First-principles data

Heusler LiAg2In in #225 | PBEsol | DOS near EF (about ±0.2 eV): 0.270 states/eV per atom | average vF: 12.64 10⁵ m/s | orientationally averaged unscreened plasma frequency: 8.216 eV | (ρλ)_avg over directions: 9.418 10⁻¹⁶ Ω m²
Nb2WMoS8 in #187 | rev-vdW-DF2 | E_form: -1.09 eV/atom